[rVV10+SOC] Ti-Sn compound Ti3Sn in Pm-3m, #221, point defect Ge_Sn, 1 out of 8: substitution energy = -0.4 eV
[PBEsol] In2AlP3 (indium aluminum phosphide) in Pm, #6, point defect Ge_Al (site 2 of 2), 1 out of 4: substitution energy = 1.7 eV
[PBEsol] MgAg2SnTe4 in I-4, Cd substituting for Ag (site 2 of 2), 1 in 8 (remark: doubtful): substitution energy = -0.4 eV
[r2SCAN] AuCsNH3 in C2/c, #15, point defect K_Cs, 1 out of 8: lattice constant a = 7.588 angstrom, b lattice parameter = 6.956 angstrom, c-axis lattice parameter = 16.48 angstrom, average distance from the dopant site to its 14 nearest neighbors = 3.296 angstrom, relative variation of the volume per atom = -2.007 %
[HISS] Zr-Au-Ga compound ZrAuGa in P-6m2, #187, (11-20) surface plane, d_slab = 8.7 Å: electron work function = 4.4 eV
[PBEsol] rock-salt PbTe in Fm-3m, #225, point defect Pt_Pb, 1 out of 16 (remark: doubtful): substitution energy = 1.9 eV
[PET-OMat-S (machine-learned potential)] MgZn2O3 (magnesium zinc oxide) in P-3m1, #164, (11-20) surface plane, d_slab = 4.5 Å: surface energy per unit area = 1.7 J/m²
[HSE12s] MnCu3N in Pm-3m: magnetization M = 1.1 μ_B/atom
[LDA] Ge4STe3 in Cm, #8, point defect I_Te (site 1 of 4), 1 out of 12: substitution energy = 0.2 eV
[r²SCAN+SOC] TaNb4VC3 (tantalum niobium vanadium carbide) in P3m1, #156: average DOS within approximately ±0.4 eV of the Fermi level = 0.410 states/eV per atom
[r²SCAN+SOC] In2Cu2Ni2TiHf in P-4m2, #115, point defect Tl_In (site 1 of 2), 1 out of 8: average DOS within approximately ±0.4 eV of the Fermi level = 0.452 states/eV per atom
[PBEsol] Ni2Pd2Cu in Cmcm: bulk modulus = 200 GPa